Q: What does DFT (LDA) give for a two-dimensional (2D) nanosheet of WSTe (remark: doubtful)?
A: The electron affinity χ is 3.27 eV.

Task: estimate the sX-LDA result for a two-dimensional (2D) nanosheet of SnAt₂ (two layers, turned 180°, At over Sn).
Answer: electron affinity χ 4.19 eV

Q: What does r2SCAN+D4 give for a two-dimensional (2D) nanosheet of Sb₂SSe₂ (two layers, parallel, Se over Se)?
A: The electron affinity χ is 4.80 eV.

Q: What does r2SCAN+D3(BJ) give for a two-dimensional (2D) nanosheet of scandium sesquiselenide (Sc₂Se₃) (two layers, turned 180°, Se over a deeper Se)?
A: The electron affinity χ is 4.88 eV.

Q: What does DFT-r2SCAN give for a sheet of CaMgSbI (two layers, parallel, I over Sb)?
A: The electron affinity χ is 3.54 eV.

Task: estimate the DFT (LDA) result for a two-dimensional (2D) nanosheet of LaFI₂ (two layers, parallel, I over I).
Answer: electron affinity χ 3.95 eV

Q: What does r2SCAN+D3(BJ) give for a two-dimensional (2D) nanosheet of PbZnSeTe (remark: doubtful)?
A: The electron affinity χ is 4.23 eV.

Q: What does r2SCAN+D3(BJ) give for a two-dimensional (2D) nanosheet of HfSSe (two layers, turned 180°, Se over Hf) (remark: doubtful)?
A: The electron affinity χ is 4.93 eV.

Task: estimate the HISS result for a two-dimensional (2D) nanosheet of boron monoselenide (BSe) (two layers, parallel, Se over B).
Answer: electron affinity χ 2.64 eV

Q: What does DFT-r2SCAN give for a sheet of MgSnSi2O6 (two layers, parallel, Sn over Mg) (remark: doubtful)?
A: The electron affinity χ is 0.56 eV.

Q: What does HSE12s give for a two-dimensional (2D) nanosheet of SrH₂S₂ (two layers, parallel, H over Sr)?
A: The electron affinity χ is 1.15 eV.

Task: estimate the rVV10 result for a two-dimensional (2D) nanosheet of Mg₂Ga₂S₅.
Answer: electron affinity χ 4.48 eV